Simulation summary

Compound	Symmetry	Case	Theory	Remark	Result
Sr2PdCu4Sb3	C222, #21	substitutional Ga impurity at the Sb site (Ga_Sb) (4-fold site), 1 in 9	PBEsol	-	density of states within about 0.4 eV of the Fermi energy 0.309 states/eV per atom
TiPd2Sb	P4/mmm, #123	-	HISS	-	density of states within about 0.4 eV of the Fermi energy 0.390 states/eV per atom
Pd9AgBi2	P4/mmm, #123	neutral O in an interstitial position (O_i), 24-atom cell	r²SCAN+rVV10	-	density of states within about 0.4 eV of the Fermi energy 0.632 states/eV per atom
MAX-phase Ti2GaC	-	substitutional Li impurity at the Ga site (Li_Ga), 1 in 8	r²SCAN+SOC	-	density of states within about 0.4 eV of the Fermi energy 0.461 states/eV per atom
Nb5Ru	C2/m	-	optB88-vdW	-	density of states within about 0.4 eV of the Fermi energy 0.806 states/eV per atom
CaMoO3	Pnma	Sb substituting for Mo, 1 in 8	HSE06	doubtful: the cells may differ in a second way, such as a distortion that only some of them made, so their differences needn't come from the stated change	density of states within about 0.4 eV of the Fermi energy 0.177 states/eV per atom
Pd2CuSn	P4/mmm, #123	-	PBEsol	-	density of states within about 0.4 eV of the Fermi energy 0.473 states/eV per atom
Zr6AuAg	Pm-3	-	PBEsol	-	density of states within about 0.4 eV of the Fermi energy 1.093 states/eV per atom
VRu3Si2	P4/mmm, #123	-	r²SCAN+rVV10	-	density of states within about 0.4 eV of the Fermi energy 0.382 states/eV per atom; spin polarization near the Fermi level 39.37 %; maximum local spin moment 1.137 μB
Ge5Si3C6	Cm	P substituting for Ge (site 5 of 5), 1 in 20	r²SCAN+SOC	-	density of states within about 0.4 eV of the Fermi energy 0.148 states/eV per atom
La3Cu8Zn	P3m1, #156	-	r²SCAN	-	density of states within about 0.4 eV of the Fermi energy 0.553 states/eV per atom
Fe2CoSn	F-43m, #216	substitutional Pb impurity at the Sn site (Pb_Sn), 1 in 8	PBEsol	-	density of states within about 0.4 eV of the Fermi energy 0.746 states/eV per atom; spin polarization near the Fermi level -24.76 %; net spin magnetic moment per cell 42.41 μB; maximum local spin moment 2.736 μB
BaScB2O6	R-3, #148	substitutional Si impurity at the B site (Si_B), 1 in 8	PBEsol	-	density of states within about 0.4 eV of the Fermi energy 0.420 states/eV per atom
Ta3Mo2	I4/mmm, #139	substitutional Pb impurity at the Mo site (Pb_Mo), 1 in 10	PBEsol	-	density of states within about 0.4 eV of the Fermi energy 0.707 states/eV per atom
BiSb2Te4	R-3m, #166	neutral Te vacancy (V_Te) (6-fold site), 28-atom cell	r²SCAN+D3(BJ)	-	density of states within about 0.4 eV of the Fermi energy 0.174 states/eV per atom
TiAg2Al9	P4/mmm, #123	-	r²SCAN+rVV10	-	density of states within about 0.4 eV of the Fermi energy 0.395 states/eV per atom